DFT results

| Compound | Space group | Functional | Magnetic moment per atom [Bohr magnetons per atom] |
|---|---|---|---|
| LaPd3S4 | Pm-3n | DFT (r2SCAN) | 0.00 |
| AgF₅Li₂ | C2/m | DFT (r2SCAN) | 0.00 |
| AuBaNSr | R3m | DFT (r2SCAN) | 0.00 |
| AlGaO₄Zn | Imma | DFT (r2SCAN) | 0.00 |
| As₃Cd₄Cs | P4/mmm | hybrid DFT (HSE06) | 0.00 |
| Co₂Mn | P3̄m1 | DFT (r2SCAN) | 2.41 |
| Ca₂NbO₆Sc | P2₁/c | DFT (r2SCAN) | 0.00 |
| CaO₆Si₂Zn clinopyroxene | - | DFT (r2SCAN) | 0.00 |
| monoclinic FeAsO4 | P21/c | DFT (r2SCAN) | 0.00 |
| BaCoSi2 | Cmcm | DFT (r2SCAN) | 0.00 |
| Bi₃O₅ | C2/m | r2SCAN+rVV10 | 0.00 |
| Ba₂H₃I | P3̄m1 | r2SCAN+rVV10 | 0.00 |